When a short-circuited metal-insulator-metal stack (metal: Pt(111), insulator: wurtzite Al0.67Sc0.33N(0001)) (8 cation planes thick, ordered alloy with zigzag chains of the rarer cation, fcc Pt strained to fit the film, abrupt single-domain model, with W in place of the metal of the electrode's first plane at its top interface, polarized away from the top interface, planes counted from the interface that the polarization points away from) is calculated with r2SCAN+rVV10 (remark: not checked against measurements), the out-of-plane polar cation–anion displacement in cation layer 1 is 0.60 angstrom, the out-of-plane polar cation–anion displacement in cation layer 2 is 0.54 angstrom, the out-of-plane polar cation–anion displacement in cation layer 3 is 0.55 angstrom, the out-of-plane polar cation–anion displacement in cation layer 4 is 0.55 angstrom, the out-of-plane polar cation–anion displacement in cation layer 5 is 0.55 angstrom and the out-of-plane polar cation–anion displacement in cation layer 6 is 0.54 angstrom. We ran r2SCAN+rVV10 on a shorted ferroelectric capacitor whose IrO2(110) electrodes meet the P4mm PbTiO3(001) film with their O planes (11 cation planes thick, ending in PbO, rutile IrO2 strained to fit the film, single domain, planes counted from the interface that the polarization points away from) (remark: not checked against measurements; an electrode reconstructed; an interface reacted) and found that its out-of-plane polar cation–anion displacement in cation layer 1 is 1.01 angstrom, its out-of-plane polar cation–anion displacement in cation layer 2 is 0.39 angstrom, its out-of-plane polar cation–anion displacement in cation layer 3 is 0.42 angstrom, its out-of-plane polar cation–anion displacement in cation layer 4 is 0.32 angstrom, its out-of-plane polar cation–anion displacement in cation layer 5 is 0.42 angstrom and its out-of-plane polar cation–anion displacement in cation layer 6 is 0.32 angstrom.